DFT results

r2SCAN meta-GGA gives an O atom (bonded to 1 In, 2 Ga and 1 Zn; 2.85 Å from the defect) at interstitial H (charge +1; as a hydroxyl; nearest metals Zn at 2.3 Å, In at 2.5 Å, Zn at 2.6 Å, Ga at 2.6 Å and Zn at 2.8 Å) in glassy InGaZnO₄ (remark: not checked against measurements; a learned potential made the glass; without the cell's charged background, about 0.2 eV higher per unit of positive charge; with the core hole its sign may differ) a ΔE_B(O 1s, initial state) with respect to the pristine-film O average of 0.69 eV and a change in the atom's initial-state O 1s binding energy on introducing the defect of 0.03 eV.